Computed values

Q: What does AM05 give for Y2InP (R-3m)?
A: The mean carrier speed at the Fermi energy is 4.760 10⁵ m/s.

Q: What does LDA give for Ba2CaRuO6 (I4/m) (remark: not the ground state; doubtful: it includes the strain energy of another functional's geometry)?
A: The ΔEf is -2.62 eV atom⁻¹.

Q: What does HSE06 give for tetragonal CaPdRuSi2 (calcium palladium ruthenium silicide) (No. 119)?
A: The theoretical electronic band gap is 0.00 eV.

Q: What does r²SCAN+rVV10 give for CaPbCdO2ICl (Cm)?
A: The volume is 22.7 Å^3/atom.